Simulation summary

Q: What does rev-vdW-DF2 give for SiICH3 on the silicon-terminated (021) surface of C49-phase TiSi2 (lattice parameters a < c < b) (remark: this method missed its lab check; some starts fell apart, so it may be short-lived)?
A: The formation energy (against CH4(g), SiH4(g), HI(g) and H2(g)) is -1.40 eV.

Q: What does harmonic transition-state theory on optB88-vdW//rev-vdW-DF2 give for the surface step Rh(acac)(CO)2* → Rh(CO)2* + acac* on the rhodium (211) surface predosed with 11.2 H per nm² (1.78 nm² cell, acac: acetylacetonate) (remark: the same calculation in rev-vdW-DF2 missed its lab check on clean surfaces' barriers; may be too fast, as any rise to the separated fragments isn't counted)?
A: The log10 of the forward rate constant in s⁻¹ (200 °C) is 8.5, the log10 of the forward rate constant in s⁻¹ (300 °C) is 9.2, the log10 of the forward rate constant in s⁻¹ (400 °C) is 9.7 and the log10 of the reaction probability per collision from the gas (300 °C, if the layer doesn't block it) is 0.0.

Q: What does DFT-PBEsol give for a 4-atom Mn cluster on Al(111) (lowest form found, unreacted with the surface) (remark: the same calculation in r2SCAN+rVV10 missed its lab check)?
A: The binding energy per atom against isolated adatoms (positive if bound) is 0.68 eV, the energy to detach one atom as an isolated adatom is 0.74 eV and the binding energy per atom against free atoms (positive if bound) is 3.19 eV.

Task: estimate the rev-vdW-DF2 result for the band of the Hf-O stretch of O bonded to Hf and Sn (one mode per cell) at the reacting site after the step Sn-O-H* + HfCl4 → Sn-O-HfCl3* + HCl (earlier: SnCl4 binds at O-H and loses Cl as HCl, then H2O replaces the grafted group's Cl with OH, releasing HCl (three times)) on Q³ α-cristobalite SiO2(101) surface (4.9 SiOH nm⁻²) (1.6 nm² supercell) (remark: the product may have lower forms).
Answer: mean length of the stretching bonds 1.992 Å

Q: What does rev-vdW-DF2 give for ring-closed CH2CH2CH2CH2CH2 adsorbed on the aluminum-terminated (100) face of NiAl (remark: this method missed its lab check)?
A: The adsorption energy (negative if bound) is -0.40 eV and the formation energy (against CH4(g) and H2(g)) is 3.06 eV.

Task: estimate the DD-RSH-CAM result for the Cr interstitial in 2H-molybdenum diselenide (remark: a lower state may be missing; a less sure level; this method missed its lab check on levels).
Answer: zero phonon line (electron capture at charge +2) 1.00 eV, relaxation energy (electron capture at charge +2) 0.06 eV, emission peak if radiative (electron capture at charge +2) 0.94 eV and emission width at 300 K (electron capture at charge +2) 0.13 eV

Task: estimate the PBEsol on rescaled r²SCAN geometries result for Br trapped at a vacancy in cubic copper (Fm-3m) (Br at a site neighboring 12 Cu) (remark: not checked against measurements; the small cell strains the interstitial, raising its energy).
Answer: binding energy of interstitial Br to the vacancy (positive if they attract, without zero-point energy) 4.65 eV and binding energy of interstitial Br to the vacancy (positive if they attract, with zero-point energy from r2SCAN) 4.66 eV

Task: estimate the DFT (r2SCAN) result for a Ga atom (bonded to 4 O; to 5 O without the defect; 3.77 Å from the defect) at an O vacancy with one H 2.7 Å away (charge -1; as H on metal; the missing O was bonded to 1 In and 3 Zn; the metals nearest to the vacant site are In at 1.4 Å, Zn at 2.2 Å, Zn at 2.4 Å, Zn at 3.0 Å and In at 3.2 Å) in amorphous InGaZnO4 (remark: such values missed their lab check; a learned potential made the glass; metals trap two of the electrons, and in HSE06 such forms are almost never as stable as charge +1; includes a lasting rearrangement of the glass).
Answer: quadrupole coupling C_Q of ⁷¹Ga 27.4 MHz and field-gradient asymmetry η 0.22

Task: estimate the HSE06 on r²SCAN geometries result for a Ga atom (bonded to 4 O at 1.82 to 1.86 Å) (the 3rd highest in coupling of 3 such) in amorphous In-Ga-Zn oxide (In:Ga:Zn = 1:4:1) (defect-free, quenched sample 3) (remark: such values missed their lab check; a learned potential made the glass).
Answer: quadrupole coupling C_Q of ⁷¹Ga -8.0 MHz

Task: estimate the optB88-vdW//rev-vdW-DF2 result for the reaction of adsorbed N2H4 with adsorbed I to form adsorbed NH2NH and HI on the N-terminated (10-11) surface of ε-TaN (remark: not checked against measurements).
Answer: reaction energy (each species adsorbed separately) 1.06 eV

Q: What does hybrid DFT (HSE06) give for Hf on Mo's site beside an adatom of H in free-standing monolayer 2H-MoTe2 (remark: the same atoms are lower as another defect; not checked against measurements)?
A: The formation energy when neutral (from hcp Hf, H2 gas and bcc Mo) is -0.23 eV.

Q: What does hybrid DFT (HSE06) give for Pb replacing Si in beta-silicon nitride (charge -1, spin 1/2, about Cs symmetry, nucleus: N with 2 Si at 1.66 Å and 1 Pb at 2.13 Å, 2.13 Å from the atom with the most spin) (remark: this charge is never the stable one)?
A: The principal ¹⁴N hyperfine value (smallest in size) is 31.3 MHz, the principal ¹⁴N hyperfine value (middle in size) is 31.3 MHz, the principal ¹⁴N hyperfine value (largest in size) is 46.6 MHz and the core-polarization part of the isotropic ¹⁴N hyperfine coupling is -4.48 MHz.

Task: estimate the optB86b-vdW on r²SCAN geometries result for La migration by the vacancy mechanism in TaB2 (P6/mmm) (on Ta's site, paired with a vacancy of Ta) (remark: not checked against measurements; activation energies built on it missed their lab check).
Answer: migration barrier (within the (001) plane) 5.81 eV, upper bound on the migration barrier (in all three dimensions) 9.01 eV and top of the highest hop in which the guest moves (above the lowest guest-vacancy pair) 3.97 eV

Q: What does HSE06 on r²SCAN geometries give for a Ga atom (bonded to 5 O; 3.55 Å from the defect) at an O vacancy with one H 2.8 Å away (charge -1; as H on metal; the missing O was bonded to 3 Ga; the metals nearest to the vacant site are Ga at 1.5 Å, Ga at 1.7 Å, Ga at 2.2 Å, Ga at 3.2 Å and Ga at 3.3 Å) in amorphous In-Ga oxide (In:Ga = 1:5) (remark: such values missed their lab check; a learned potential made the glass; metals trap two of the electrons, and in HSE06 such forms are almost never as stable as charge +1; the sign means little, as η is near 1)?
A: The quadrupole coupling C_Q of ⁷¹Ga is -9.9 MHz.

Task: estimate the transition-state theory on HSE06-D3(BJ) on r²SCAN+rVV10 geometries result for one Br atom on free-standing graphene with a six-atom hole (one ring) whose 6 rim atoms each carry one H (remark: not checked against measurements; the atom probably desorbs more easily than it passes; rough, by a factor of ten or more; no tunnelling).
Answer: log10 of the rate of crossing the barrier through the sheet in s⁻¹ (from where it lands, 25 °C) -30.8 and log10 of the rate of crossing the barrier through the sheet in s⁻¹ (from where it lands, 400 °C) -7.2

Task: estimate the B3LYP-D4/C-PCM with no outer waters result for [As(C2H3O2)2(OH)](aq) (trigonal pyramidal, singlet, ligand bound by 2 carboxyl O; ligand, in any protonation state: acetate).
Answer: O-H bond length of the most positive H 0.974 Å, zero-point energy 301.2 kJ/mol and coordination number of As 3

Task: estimate the ωB97M-V/SMD//B3LYP-D4 with no outer waters result for the aqueous conversion of [NbO(C3H2O4)(C3H3O4)(H2O)2] (distorted pentagonal bipyramidal, singlet, ligand bound by 4 carboxyl O, protonated at carboxyl O) to [NbO(C3H3O4)(C3H4O4)(OH)2] (octahedral, singlet, ligand bound by 3 carboxyl O, protonated at carboxyl O ×3) (balanced by liquid water; ligand, in any protonation state: malonate) (remark: not checked against measurements).
Answer: standard Gibbs energy change at 25 °C 4.0 kJ/mol

Q: What does DFT (r2SCAN) give for an O atom (bonded to 2 In and 1 Ga; 2.80 Å from the defect) at an O vacancy holding two H (charge +2; as one H on metal and a hydroxyl; the missing O was bonded to 2 In and 2 Zn; nearest metals In at 2.1 Å, In at 2.2 Å, Zn at 2.6 Å, Zn at 3.1 Å and Zn at 3.2 Å) in a-InGaZnO (In:Ga:Zn = 2:1:3) (remark: not checked against measurements; a learned potential made the glass; without the cell's charged background, about 0.2 eV higher per unit of positive charge; with the core hole its sign may differ)?
A: The initial-state O 1s binding-energy shift (relative to its element's mean in the defect-free film) is -0.03 eV and the initial-state O 1s binding-energy shift (relative to the same atom without the defect) is 0.17 eV.

Q: What does DFT (r2SCAN) give for Cu migration along the N-terminated Al(111)/TiN(111) coincidence interface (near-coincidence 13:12 cell, rotated through 16.1°, TiN layer under -1.7% and -1.7% in-plane strain) (remark: this method missed its lab check; an idealized interface; the clean interface may be only metastable)?
A: The energy of the substitutional Cu above the most stable state of Cu there is 0.00 eV, the energy of the pair of substitutional Cu and a vacancy on Al sites above the most stable state of Cu there is 0.35 eV and the energy of the Cu interstitial or interstitialcy above the most stable state of Cu there is 0.99 eV.

Task: estimate the RPBE//rev-vdW-DF2 result for the reaction Si(CH3)2(OCH(CH2N(CH3)2)(CH3))* → dmap* + Si(CH3)2* on Ni(111) (dmap: 1-dimethylamino-2-propoxide).
Answer: activation barrier from the adsorbed reactant 0.85 eV

Q: What does transition-state theory on PBEsol give for a single ruthenium adatom at a B step with a triangular microfacet on Ru(0001), with Ta in every third edge site (remark: the same calculation in r2SCAN+rVV10 missed its lab check on barriers; the added element's arrangement is assumed)?
A: The rate per path of descending the step by a hop (25 °C) is 2.9e-06 s⁻¹, the rate per path of descending the step by a hop (100 °C) is 0.012 s⁻¹, the rate per path of descending the step by a hop (250 °C) is 160 s⁻¹ and the rate per path of descending the step by a hop (400 °C) is 32000 s⁻¹.

Task: estimate the TASK result for V_Ge near the SiO2/Si0.5Ge0.5(001) interface with Si0.5Ge0.5 coherently strained to Si (in the Si0.5Ge0.5, 9.1 Å away from interface 2, site bonded to 2 germanium and 2 silicon atoms) (remark: one site in one model; a nearby site is lower; a lower state of another sort isn't counted; not converged with the cell's size; the same calculation in HSE06 missed its lab check).
Answer: transition level above valence band of Si0.5Ge0.5 (-1/-2) 0.33 eV

Task: estimate the harmonic transition-state theory on r²SCAN+rVV10//rev-vdW-DF2 result for the reaction Cu(hfac)(cod)* → Cu(cyclo[CCH2CH2CHCHCH2CH2CH])(hfac)* + H* on Al-terminated θ-CuAl2(001) (cod: 1,5-cyclooctadiene, hfac: hexafluoroacetylacetonate) (remark: the same calculation in rev-vdW-DF2 missed its lab check on barriers; a bond is so stretched that an adsorbate may be little more than its pieces; a lower path, on which other bonds change too, may exist; it probably has a faster way to split).
Answer: log10 of the forward rate constant in s⁻¹ (200 °C) -1.1, log10 of the forward rate constant in s⁻¹ (300 °C) 1.3 and log10 of the forward rate constant in s⁻¹ (400 °C) 3.0

Q: What does PBEsol on HSE06 geometries give for Rh replacing Ga in monoclinic gallia (charge +2, spin 1, on the Ga site with 6 O at a mean 2.00 Å, about Cs symmetry, nucleus: O with 3 Ga at 1.93 to 2.18 Å and 1 Rh at 1.94 Å, 1.94 Å from the atom with the most spin)?
A: The isotropic ¹⁷O hyperfine coupling a is -1.38 MHz, the axial ¹⁷O hyperfine coupling b (A∥ = a + 2b) is 3.56 MHz, the quadrupole coupling eQVzz/h of ¹⁷O is -3.66 MHz and the net spin on the atom (in its Voronoi cell) is 0.076 electrons.